HSE06-D3(BJ)//r²SCAN+rVV10 run on α-cristobalite SiO2(101) surface with a single-silanol density of 4.9 nm⁻², reaction O-Sn(NMe2)3* + H → O-Sn(NMe2)2* + HNMe2 (ligand's removal by a hydrogen atom; following O-H* + Sn(NMe2)4 → O-Sn(NMe2)3* + HNMe2; the grafted Sn is bonded to one O of the surface), 1.63 nm² cell (remark: not checked against measurements; a barrierless path may exist; a lower path may exist) finished: ETS relative to separated reactants = 0.05 eV, reverse reaction barrier relative to the adsorbed product state = 2.59 eV
DD-PBE0 on HSE06 geometries run on beta-Si3N4 (P63/m), O_N–V_N center, charge +1, spin 1/2, on the N site with 3 Si at a mean 1.73 Å and the N site with 3 Si at a mean 1.74 Å, about Cs symmetry, nucleus: N with 3 Si at 1.71 to 1.73 Å, 2.79 Å from the atom with the most spin (remark: this charge is never the stable one) finished: a_iso(¹⁴N) = 27.7 MHz, ¹⁴N anisotropic hyperfine constant b (A∥ = a + 2b) = 6.77 MHz, quadrupolar coupling constant CQ for nitrogen-14 = -1.69 MHz, atomic spin population (Voronoi partitioning) = 0.125 electrons
harmonic transition-state theory on RPBE//rev-vdW-DF2 run on TiBr4(ads) + AlI3(ads) → AlBrI3(ads) + TiBr3(ads) on Al-terminated γ-TiAl(110) (remark: may include the slab's own magnetism; no saddle, as the path falls straight to the products; a reactant or product has no intact minimum) finished: common logarithm of the rate constant of the back reaction in s⁻¹ per site, at 300 °C and unit coverages = 8.2
HSE06-D3(BJ)//r²SCAN+rVV10 run on Cu2O(100) with 5.6 bridging OH per nm² (a model of copper's native oxide), carrying the product of O-H* + RuO4 → O-RuO3(OH)*, reaction RuO3(OH)* + H2 → RuHO3* + H2O, 1.43 nm² cell (remark: not checked against measurements; the precursor's own reaction is doubtful) finished: reaction energy from the separated reactants to the separated products = 0.00 eV
r²SCAN+rVV10 run on TiCl4 adsorbed on the hydroxylated (0001) surface of α-Al2O3, with 15.3 bridging OH groups per nm², coverage 0.73 per nm², intact finished: adsorption-induced deformation energy of the surface = 1.52 eV, molecular deformation energy on adsorption = 3.76 eV, interaction energy between the deformed adsorbate and the deformed surface = -6.58 eV, non-local van der Waals contribution to the adsorption energy = -0.57 eV, ΔZPVE upon adsorption = 0.02 eV, maximum harmonic frequency of the adsorbate = 375 cm^-1
r²SCAN+rVV10 run on monoclinic ZrO2 of space group P21/c doped with La (6.25% of cation sites) and Ce (3.12% of cation sites), compensated by vacancies on 1.56% of O sites, stress-free, one quasi-random Zr29La2CeO63 cell finished: direction-averaged clamped-strain static permittivity = 21.3, smallest principal component of the clamped static dielectric tensor = 17.9, ε2^S (static, ε1^S ≤ ε2^S ≤ ε3^S, principal values) = 22.5, greatest principal value of the static relative permittivity tensor at zero strain change = 23.6
rev-vdW-DF2 run on reaction Ru(acac)2(CO)2* → Ru(CH3C(O)CHC(CH2)O)(acac)(CO)2* + H* on Ru(0001) precovered with 15.7 Si per nm², 1.59 nm² cell, acac: acetylacetonate (remark: this method missed its lab check on clean surfaces' barriers; the search may have missed a lower arrangement of the layer; the barrier may be too low, as DFT didn't follow the whole path) finished: activation energy (Ea) relative to the adsorbed reactant state = 0.61 eV, ETS relative to the gas-phase reactant = -0.25 eV
RPBE + Boltzmann transport run on Ti3B4 (Immm) (remark: the same calculation in r2SCAN missed its lab check) finished: phonon-limited electrical resistivity along a at 295 K = 8.84 uOhm cm, ρb(295 K), phonon-limited = 17.8 uOhm cm, phonon-limited electrical resistivity along c at 295 K = 19.9 uOhm cm, direction-averaged phonon-limited resistivity at 295 K = 13.7 uOhm cm
CCSD(T)//PBE0-D3(BJ) run on gas-phase reaction BiHMe2 → BiMe2 + H (remark: not checked against measurements) finished: reaction enthalpy for bond cleavage at 298 K = 248.7 kJ/mol
r²SCAN+rVV10 run on vacuum-separated ZrO2 (011) slab containing 8 cation planes and constructed from the non-centrosymmetric orthorhombic structure (space group Pca2_1), polar axis c, with 3 H2O taken up on each face per 38 Å² cell (remark: not checked against measurements; sensitive to the arrangement of H; the k-mesh can miss a band edge) finished: ionization energy I at the face with positive polarization charge = 4.96 eV, IP on the negative side of the polarization = 7.02 eV, Eea (positively polarised face) = 1.96 eV, electron affinity of the negative polar surface = 4.02 eV, calculated bandgap (counting any surface states) = 3.00 eV
rev-vdW-DF2 run on atomic molybdenum adsorbed as a layer on Si-terminated tetragonal MoSi2(112), 1.24 nm² cell (remark: at best metastable in rev-vdW-DF2; lies above a mixture of thinner and denser layers in rev-vdW-DF2; may be far too high, as forms that rebuild the surface were set aside) finished: WF at 11.3 per nm² = 4.07 eV, mean Bader charge per adsorbate at 11.3 per nm² = 0.07 e
r²SCAN+rVV10 run on HfO2 in the monoclinic P21/c phase with Zr on 75% of cation sites, the dopants occupying adjacent cation planes in turn, planes perpendicular to the polar-phase b axis, stress-free, Zr24Hf8O64 cell finished: pseudocubic lattice parameter, shortest axis = 5.118 Å, intermediate edge length of the pseudocubic cell = 5.220 Å, longest pseudocubic lattice constant = 5.281 Å
RPBE//rev-vdW-DF2 run on adlayer of tmeda on Co(0001), 1.33 nm² cell, tmeda: tetramethylethylenediamine (remark: not checked against measurements) finished: E_ads per adsorbate at 0.8 nm⁻² (average, negative = bound) = 0.47 eV, E_ads per adsorbate at 1.5 nm⁻² (average, negative = bound) = 0.57 eV, E_ads per adsorbate at 2.3 nm⁻² (average, negative = bound) = 0.63 eV, E_ads per adsorbate at 3.0 nm⁻² (average, negative = bound) = 0.60 eV
r²SCAN run on a-In–Ga–Zn–O with cation ratio In:Ga:Zn = 2:1:2, In atom (bonded to 5 O; 3.68 Å from the defect) at an O vacancy (charge 0; the missing O was bonded to 1 In, 1 Ga and 1 Zn; nearest metals Ga at 1.6 Å, Zn at 1.6 Å, In at 2.0 Å, In at 3.5 Å and Ga at 3.6 Å) (remark: not checked against measurements; a learned potential made the glass; with the core hole its sign may differ) finished: initial-state chemical shift of the In 1s binding energy from its mean in the defect-free film = 0.40 eV, initial-state indium 1s core-electron binding energy minus that of the same atom without the defect = -0.03 eV
PBEsol (partly with r²SCAN force constants) + T-matrix and Boltzmann transport run on 3C-SiC (F-43m), N_i defect, neutral, 1 unpaired electron (remark: the same calculation in r2SCAN missed its lab check; leaves out scattering by the defect's spin or reorientation; may not be converged in the phonon mesh; from a small supercell, whose images affect the defect strongly; rough, as its distortion may be an artifact of one k-point) finished: lattice thermal conductivity at 300 K for a defect concentration of 1 × 10¹⁷ cm⁻³ = 480 W m⁻¹ K⁻¹, lattice component of the thermal conductivity at 300 K with 1 × 10¹⁸ defects per cm³ = 460 W m⁻¹ K⁻¹, lattice thermal conductivity at 300 K for a defect concentration of 1 × 10¹⁹ cm⁻³ = 365 W m⁻¹ K⁻¹, κL at 300 K with 1 × 10²⁰ defects/cm³ = 197 W m⁻¹ K⁻¹, lattice part of the thermal conductivity at 300 K with 1 × 10²¹ defects per cm³ = 73.6 W m⁻¹ K⁻¹
r²SCAN+rVV10 run on polar o-Hf0.5Zr0.5O2 with 6.25% of the cations replaced by Gd and 1.56% of the O sites left vacant as compensation, (111) film at +2% biaxial strain, one quasi-random Hf15Zr15Gd2O63 cell, uniform polarization reversal with the polar and spacer layers swapping roles (remark: not checked against measurements) finished: energy of the switched state referenced to the as-built state, dopants staying on the same sites = 11.5 meV per formula unit, half the switched polarization along c = 42.3 μC/cm2, OOP spontaneous polarization = 24.0 μC/cm2